Simulation summary

| compound | symmetry | method | result |
|---|---|---|---|
| BaZr2As2O | P4/mmm, no. 123 | r2SCAN meta-GGA | ε″ (interband, 0.5 eV) 6.9; ε″ (interband, 0.75 eV) 6.4; ε″ (interband, 1 eV) 5.9; ε″ (interband, 1.25 eV) 5.7; ε″ (interband, 1.5 eV) 6.9; ε″ (interband, 2 eV) 6.1 |
| Y2CoPt3Ge4 | P-4m2, no. 115 | r2SCAN meta-GGA | modulus of rigidity 38.3 GPa; modulus of elasticity in tension 105 GPa; Poisson's ratio 0.37; density ρ 10.3 g/cm3; bulk modulus −V(∂P/∂V) 138 GPa; universal anisotropy index A^U 0.61 |
| GdAsTe | Pnma, no. 62 | r²SCAN+rVV10 | nearest-neighbour spacing d(As–As) 2.61 Å; nearest-neighbour Gd–As distance 3.01 Å; nearest-neighbour Gd–Te distance 3.12 Å |
| V6RuIr5 | Cmmm, no. 65 | r2SCAN meta-GGA | nearest-neighbour V–Ru distance 2.63 Å; nearest-neighbour V–Ir distance 2.64 Å |
| Ba2EuUO6 | P2_1/c, no. 14 | r2SCAN meta-GGA | volume per atom 17 Å3/atom |
| RbIn4 | I4/mmm, no. 139 | r2SCAN meta-GGA | modulus of rigidity 14.8 GPa; modulus of elasticity in tension 38.2 GPa; Poisson's ratio 0.29; density ρ 5.84 g/cm3; bulk modulus −V(∂P/∂V) 30.4 GPa; universal anisotropy index A^U 0.11 |
| Ti4CuGaC2 | P-6m2, no. 187 | r2SCAN meta-GGA | ε″ (interband, 0.5 eV) 52; ε″ (interband, 0.75 eV) 44; ε″ (interband, 1 eV) 31; ε″ (interband, 1.25 eV) 23; ε″ (interband, 1.5 eV) 19; ε″ (interband, 2 eV) 14 |
| Y2Zn6In | P-3m1 | r2SCAN meta-GGA | Fermi-level DOS projected onto Y 4d orbitals (per eV per Y atom) 1.50; Fermi-level DOS projected onto Zn 3d orbitals (per eV per Zn atom) 0.011; Fermi-level DOS projected onto In 5s orbitals (per eV per In atom) 0.035; Fermi-level DOS projected onto In 5p orbitals (per eV per In atom) 0.30 |
| LaPtSn3 | Cmmm, no. 65 | r2SCAN meta-GGA | density of electronic states at εF 0.26 per eV per atom |
| CaPd5 | P6/mmm | r2SCAN meta-GGA | unscreened free-carrier plasma energy ħω_p 4.97 eV; minimum unscreened ħω_p over polarizations 4.58 eV; lowest bulk plasmon energy 7.70 eV; negative of the ratio of the real to the imaginary part of the permittivity at 633 nm 0.65; opaque-surface solar absorptance α_sol 33 %; T_lum (film thickness 10 nm) 27 % |
| C26H34Br4Ru2 | P-1, no. 2 | r²SCAN+rVV10 shifted to the HSE06 gap | n(589 nm) at 35° from the a axis 1.81; refractive index at 589 nm at 33° to the c axis 1.89; refractive index for 589 nm light polarised at an angle of 48° to the b-axis 1.97 |
| Sr5Sb2OS | P4/mmm, no. 123 | r²SCAN+rVV10 | energy separation ΔE to the next valence band 0.00 eV |